ZnTe(110) slab (space group No. 216), 4.3 Å thick film / HSE06@PBE / E_vac − E_CBM 2.71 eV; vs measured: ZnTe (F-43m): electron affinity 3.5 eV (approximate value)
BaSrCl4 (space group R-3m), (11-20) surface, 10.0 Å film / rMS-RPBEl / E_vac − E_CBM 0.90 eV
Ca2ZnO3 (space group Cmc21), (100) surface, 11.2 Å film / r²SCAN / E_vac − E_CBM 1.02 eV
Al4PAsSb2(11-20) slab (space group No. 156), 6.2 Å thick film / EV93 / E_vac − E_CBM 4.06 eV
HfS2, selenium at the sulfur position in a sheet, sublattice concentration 1/24 / PBE0@PBE / E_vac − E_CBM 4.39 eV
Li2SrSe2(11-20) slab (space group No. 164), 12.9 Å thick film / LDA / E_vac − E_CBM 2.41 eV
ScInS3, neutral missing scandium atom in a sheet, 20-atom host supercell / HSE12 (remark: doubtful: the cell, or its vacuum, may be too small for this result) / E_vac − E_CBM 5.12 eV
RbAlO2(110) slab (space group No. 122), 4.0 Å thick film / r²SCAN / E_vac − E_CBM 1.59 eV
Ba2CdSb2(100) slab (space group No. 36), 7.3 Å thick film / HSEsol / E_vac − E_CBM 3.02 eV
LiSnAs (space group R-3m), (10-11) surface, 7.2 Å film / GAM / E_vac − E_CBM 3.36 eV
AsP3, free-standing 2D crystal / HSE12s (remark: doubtful) / E_vac − E_CBM 3.76 eV
K2PtSb2 (space group Cmcm), (100) surface, 10.3 Å film / HISS / E_vac − E_CBM 3.26 eV
Nd2O2S(10-11) slab (space group No. 164), 6.0 Å thick film / PBEsol / E_vac − E_CBM 1.69 eV
ScInN2(010) slab (space group No. 51), 8.1 Å thick film / r²SCAN / E_vac − E_CBM 3.60 eV
SrMg2P2(11-20) slab (space group No. 164), 12.8 Å thick film / mBEEF / E_vac − E_CBM 2.39 eV
KLiCu2Cl4(100) slab (space group No. 23), 12.7 Å thick film / HISS / E_vac − E_CBM 2.38 eV
Cs2ThI6, slab cut parallel to the (111) plane, ~14 Å thick, indexed on the ordered crystal's axes, outermost I replaced by Br / r²SCAN / E_vac − E_CBM 2.31 eV
HfSn2S3Se3, sheet / PBEsol / E_vac − E_CBM 5.53 eV
InAl5As6 (space group C2), (100) surface, 6.1 Å film / r2SCAN+D4 / E_vac − E_CBM 4.84 eV
GaAl4N5(110) slab (space group No. 87), 18.3 Å thick film / PBEsol / E_vac − E_CBM 2.70 eV
RbAuTe(11-20) slab (space group No. 194), 9.4 Å thick film / MGGAC / E_vac − E_CBM 2.02 eV
InAl2PSb2(11-20) slab (space group No. 156), 6.4 Å thick film / r²SCAN / E_vac − E_CBM 4.71 eV
HgZn3STe3(010) slab (space group No. 38), 21.2 Å thick film / mBEEF / E_vac − E_CBM 5.10 eV
pyrite-type MgTe2(110) slab (space group No. 205), 7.4 Å thick film / revTPSS / E_vac − E_CBM 3.75 eV
Sb4SSeTe4 (space group No. 8), free-standing 2D crystal, 2-layer-thick film / rev-vdW-DF2 (remark: doubtful) / E_vac − E_CBM 4.31 eV
SiGe(010) slab (space group No. 69), H-terminated 14.3 Å slab / HSEsol / E_vac − E_CBM 3.70 eV
ε-In2S3(11-20) slab, 9.9 Å thick film / r²SCAN / E_vac − E_CBM 5.48 eV
KHI2(100) slab (space group No. 140), 11.8 Å thick film / r²SCAN / E_vac − E_CBM 1.89 eV
TlInSe (space group C2/m), (100) surface, 10.8 Å film / LDA / E_vac − E_CBM 3.46 eV
Pb2SSe(001) slab (space group No. 129), 12.3 Å thick film / PBEsol / E_vac − E_CBM 3.58 eV
antiferroelectric KCN(001) slab, 21.1 Å thick film / r²SCAN / E_vac − E_CBM 1.65 eV
Al5P3As2(010) slab (space group No. 8), 3.9 Å thick film / mBEEF / E_vac − E_CBM 3.74 eV